Calculations on NaLa(NH2)4 [Cc] with r2SCAN meta-GGA yield an EFG tensor eigenvalue V_zz for Na of 0.93 ×10²¹ V/m², an EFG asymmetry (Na) of 0.76, a magnitude of the Na quadrupole coupling constant of 2.34 MHz, a highest pure quadrupole resonance frequency of sodium of 1.28 MHz, an EFG tensor eigenvalue V_zz for La of -3.18 ×10²¹ V/m² and an EFG asymmetry (La) of 0.65.
Calculations on SrPd2Sb [R-3m] with r2SCAN meta-GGA yield a resistivity–mean free path product along the worst axis of 111 ×10⁻¹⁶ Ω m².
With r2SCAN meta-GGA, we obtain for Nd5Ir3 [P4/ncc] a volume of 25.9 Å3/atom.
Calculations on SnTe3 [P4/nmm] with HSE06 hybrid DFT yield a calculated band gap E_g of 0.00 eV.